Calculated properties

Au2InAsSe4 [I-4] by GGA-PBEsol -> calculated Eg^dir 0.665 eV